Computed values

Compound	Space group	System	experiment	Functional	Remark	Result
Al₃Ni₂	R3̄m	-	-	DFT-PBEsol	-	density of states within about 0.4 eV of the Fermi level 0.668 states/eV per atom
CaLa2S4	I-42d	Y substituting for Ca, 1 in 4	undoped CaLa2S4 (Th3P4 type, I-43d): band gap 2.7 eV (powder)	DFT (r2SCAN)	-	computed widest gap near the Fermi level 2.458 eV; computed gap between filled and empty levels 0.000 eV
CaAl₂C₂	P2/m	-	-	DFT-PBE	-	volume 14.8 Å³/atom
TaNbV₄N₆	Amm2	-	-	PET-OMAD-S (machine-learned potential)	-	bulk modulus 314 GPa
VCr2SeSTe4	-	sheet	-	DFT-PBEsol	not the ground state	magnetic moment 0.50 μB/atom
(110) In surface	I4/mmm	12.2-Å-thick slab	In (I4/mmm): mean surface energy 0.63 J/m² (generally measured just below the melting point)	PET-OMat-S (machine-learned potential)	-	surface energy 0.30 J/m2
open-framework Si (Si24)	-	neutral Si self-interstitial (Siᵢ), supercell size: 36 atoms, reference: pure elements	-	MEAM (force field)	-	formation energy 2.02 eV
wurtzite MgO	P63mc	(11-20) surface, 9.9 Å film	MgO (Fm-3m): ionisation energy 6.7 eV (MIES)	r2SCAN+D4	-	ionization potential 5.86 eV